When a (112̄0) slab of TiNiAl₂ (P3m1, no. 156) (5.6 Å slab) is calculated with hybrid DFT (HSE06), the density of states within about 0.2 eV of the Fermi level is 0.425 states/eV per atom.

We ran DFT-PBEsol on a (010) slab of Ni₄InSb (Cmcm, no. 63) (8.7 Å slab) and found that its density of states within about 0.2 eV of the Fermi level is 0.842 states/eV per atom.

We ran DFT-PBEsol on the (110) surface of TiPtGe2 (Pmc21) (8.9 Å film) and found that its density of states within about 0.2 eV of the Fermi level is 0.621 states/eV per atom.

When a (010) slab of TiIr₅ (Cmmm, no. 65) (11.6 Å slab) is calculated with DFT-PBEsol, the density of states within about 0.2 eV of the Fermi level is 0.988 states/eV per atom.

When a (101) slab of Al₈Si (I4/mmm, no. 139) (7.2 Å slab) is calculated with HSE12 (remark: doubtful), the density of states within about 0.2 eV of the Fermi level is 0.379 states/eV per atom.

When a (100) slab of V₇Mo₂ (C2/m, no. 12) (4.5 Å slab) is calculated with DFT-PBEsol, the density of states within about 0.2 eV of the Fermi level is 1.226 states/eV per atom.

When MgLaPdAg (R3m, no. 160) is calculated with optB88-vdW, the density of states within about 0.2 eV of the Fermi level is 0.565 states/eV per atom and the mean Fermi velocity is 5.082 10⁵ m/s.

We ran hybrid DFT (HSE06) on a (001) slab of Ir₂RhAl₈ (~11 Å thick, indexed on the ordered crystal's axes) and found that its density of states within about 0.2 eV of the Fermi level is 0.241 states/eV per atom.